Computed values

Within r2SCAN+U+rVV10, monoclinic BiCoGeO₅ [#14] is found to have an E_form of -1.5 eV/atom.